Task: estimate the HSE06 on r2SCAN geometries result for an O atom (neighbours In at 2.06 Å (which has 6 O), In at 2.09 Å (5 O), In at 2.11 Å (6 O); 2.67 Å from the defect) at an O vacancy with one H 3.7 Å away (charge -1; as H on metal; the missing O was bonded to 3 In; the metals nearest to the vacant site are In at 1.9 Å, In at 2.0 Å, In at 2.4 Å, In at 2.7 Å and Zn at 4.0 Å) in amorphous InZnO_x (In/Zn = 5/1) (remark: such values missed their lab check; a learned potential made the glass; the structure isn't a minimum in HSE06; it may ionize in a larger cell; metals trap two of the electrons, and in HSE06 such forms are almost never as stable as charge +1).
Answer: electric quadrupole coupling constant C_Q of the O-17 nucleus 4.09 MHz and ηQ 0.56

Q: What does r2SCAN+rVV10 give for the band of the wag of NH2 bonded to Hf and Si (the higher in wavenumber of 2 such; one mode per cell) at the reacting site after the step N-H* + N-Hf(NH2)3* → (N)2Hf(NH2)2* + NH3 (earlier: HfCl4 binds at N-H and loses Cl as HCl, then NH3 replaces the grafted group's Cl with NH2, releasing HCl (three times)) on β-Si3N4(0001) with NH2 and NH coverages of 6.0 and 6.0 nm⁻² (A_cell = 1.5 nm²) (remark: such values missed their lab check in r2SCAN+rVV10; the product may have lower forms)?
A: The ν̃_harm is 858 1/cm.

Task: estimate the one-shot HSE06 on r2SCAN+rVV10 orbitals and geometries result for a freestanding anatase (I41/amd) TiO2 (100) slab with 8 cation layers (2×1 supercell, on each face 2 × (3 O → 2 N) per 72 Å²) (remark: not checked against measurements; one-shot gaps come out too wide in this compound; the k-mesh can miss a band edge).
Answer: bulk-referenced electron affinity (average of the two surfaces) 3.40 eV

Q: What does transition-state theory on RPBE with r2SCAN+rVV10's prefactor give for Al/Al(111), single adatom at an A-type step with alternating Al and Bi edge atoms (remark: the same calculation in r2SCAN+rVV10 missed its lab check on barriers; the adatom is metastable, as it's lower once it enters or rearranges the surface; the added element's arrangement is assumed)?
A: The hopping rate per path along the step edge, at its foot, at 25 °C is 2.8e+09 s⁻¹, the hopping rate per path along the step edge, at its foot, at 100 °C is 1.2e+10 s⁻¹, the hopping rate per path along the step edge, at its foot, at 250 °C is 6.1e+10 s⁻¹ and the hopping rate per path along the step edge, at its foot, at 400 °C is 1.5e+11 s⁻¹.

Task: estimate the r2SCAN + harmonic transition-state theory result for a Si dangling bond (backed by three Si, a centre of the Pb family) near the interface of SiO2 on biaxially strained Si0.75Ge0.25(110) (in-plane lattice constant of Si) (0.7 Å into the Si0.75Ge0.25 from interface 2, total charge 0, reaction: Si-H + HF → Si-F + H2) (remark: one path at one site in one model; an end point may not be fully relaxed; the products have a lower arrangement; only H's modes are counted; no tunnelling; not checked against measurements).
Answer: deuterium kinetic isotope effect (kH/kD) for the backward reaction at 125 °C 2.3 and deuterium kinetic isotope effect (kH/kD) for the backward reaction at 400 °C 2.0

Task: estimate the r2SCAN+rVV10//rev-vdW-DF2 result for the reaction Hf(NH)F2* + H* → Hf(NH)F* + HF* on Hf/N-terminated HfN(100) (remark: the same calculation in rev-vdW-DF2 missed its lab check; freeing the products takes more than this barrier; a lower minimum lies just before the saddle; a reactant or product has no intact minimum).
Answer: activation energy relative to the separately adsorbed reactants 3.03 eV

Task: estimate the r2SCAN+rVV10//rev-vdW-DF2 result for SiHCl3* dissociation to SiCl3* + H* over Si-precovered, Si-terminated tetragonal WSi2(112) (14.5 adatoms/nm²) (lateral cell area: 1.24 nm²) (remark: the same calculation in rev-vdW-DF2 missed its lab check on clean surfaces' barriers; the surface itself rearranges; the search may have missed a lower arrangement of the layer).
Answer: reverse barrier height, Eb,rev, from products at infinite separation on the surface 2.08 eV

Q: What does B2GP-PLYP-D3(BJ)//ωB97X-D3(BJ) give for the gas-phase dissociative electron attachment e⁻ + NbHEt4 → NbEt4⁻ (rearranged) + H (remark: not checked against measurements)?
A: The thermochemical reaction threshold ΔE(0 K) is 1.73 eV.